Simulation summary

When KTh₂P₃O₁₂ (C2/c) is calculated with DFT (r2SCAN), the modulus of rigidity (G) is 49 GPa and the modulus of elasticity in tension is 124 GPa.

We ran DFT (r2SCAN) on AlB31N32 (P-43m) and found that its modulus of rigidity (G) is 377 GPa and its modulus of elasticity in tension is 851 GPa.

We ran DFT (r2SCAN) on a (001) slab of Ca₅Al₆V₄O₂₄ (calcium aluminum vanadium oxide) (I4₁22) (remark: may be polar) and found that its surface energy σ is 1.27 J m-2.

When LuGeSe₃ (P3̄1c) is calculated with HSE06+D3, the calculated bandgap energy is 2.00 eV.

We ran RPBE on the (11-2) surface of Fe3Ir2 (C2/m) and found that its DFT-RPBE adsorption energy E_ads of O is -0.10 eV, its CO adsorption energy (RPBE) is -1.96 eV and its ΔE_O* − ΔE_CO* from RPBE is 1.86 eV.

We ran hybrid DFT (HSE06) on BaBi₂S₄ (barium bismuth sulfide) (Pnma) and found that its enthalpy of formation is -0.96 eV per atom.

We ran r2SCAN+rVV10 on TlCl (thallium chloride) (I4₁/amd) and found that its theoretical density is 6.68 g/cm³, its signed distance to the hull of all other phases (positive above) is 21 meV per atom and its cohesive energy of the solid is 3.00 eV per atom. Measurements on TlCl (Pm-3m) find a density of 7004 kg/m³, or 7.004 g/cm³ (303 K) and a cohesive energy of 508 kJ/mol, or 2.63 eV per atom (heats of formation).

When MoCdTeO₆ (P4̄2₁m) is calculated with DFT (r2SCAN), the modulus of rigidity (G) is 21 GPa and the modulus of elasticity in tension is 57 GPa.

When NaCo₂ThN₂ (sodium cobalt thorium nitride) (P4₂/nnm) is calculated with DFT (r2SCAN), the net magnetization is 0.50 Bohr magnetons per atom.

We ran r2SCAN+U on FeAl₁₀Mo₉O₃₀ (iron aluminum molybdenum oxide) (P1) and found that its modulus of elasticity in tension is 162 GPa.

When BeZnGe₂N₄ (Pmn2₁) is calculated with derived from a search for surface states (r2SCAN), the bulk bandgap retention at the surface with a semilocal functional is 95 %.

When the (010) surface of Y2NiN (Cmcm) is calculated with DFT (r2SCAN), the adsorption energy of intact CH₄ (r²SCAN) is -0.10 eV.